When cubic WRu2Zn (Fm-3m) is calculated with r2SCAN, the mean atomic volume is 14.0 Å3/atom.
When tetragonal Ca4SnTe5 (I4/mmm) (at a pressure of 1.5 GPa) is calculated with PBEsol, the mean atomic volume is 30.3 Å3/atom.
We ran optPBE-vdW on monoclinic SiMnSe4 (C2/m) (keeping the TiMnSe4 lattice) and found that its magnetic moment is 0.48 μB/atom.
We ran PBEsol+SOC on Fe2MnPd (Fm-3m) (at 5 GPa) and found that its magnetic moment is 1.95 μB/atom.
When LaCr2Si2 (I4/mmm) (+1.6% uniaxial strain along [110]) is calculated with PBEsol, the magnetic moment is 0.00 μB/atom.
We ran PET-OMAD-S (machine-learned potential) on SrSn2 (C2/m) and found that its mean atomic volume is 32.1 Å3/atom.
We ran PET-OMAD-S+D3(BJ) (machine-learned potential) on Xe (P63/mmc) (at 2 GPa) and found that its mean atomic volume is 42.4 Å3/atom.
When tetragonal HfNi2Si2 (I4/mmm) is calculated with r2SCAN, the DOS within ~0.2 eV of E_F is 0.487 states/eV per atom.
When hexagonal TiMo2TaS8 (P-6m2) (uniaxial strain ∥ [1-100]: -0.8%) is calculated with GFN1-xTB (tight binding) (remark: doubtful: it relaxed to a cell whose proportions differ from the given one's by over 8%), the DOS within ~0.4 eV of E_F is 0.454 states/eV per atom, the E_strain is 0.420 meV atom⁻¹ and the longitudinal stress in uniaxial tension (+) or compression (−) is -1.028 GPa.
When hexagonal Cs4RbKP2 (P-6m2) is calculated with vdW-DF3-opt2 (remark: doubtful: it includes the strain energy of another functional's geometry), the ΔH_f is -0.27 eV/atom.
When Sr3NiN2O (P4/mmm) is calculated with SOGGA (remark: not the ground state), the mean atomic volume is 17.4 Å3/atom.
We ran HSE06 on monoclinic CaCdAs (C2/m) and found that its theoretical energy band gap is 1.15 eV.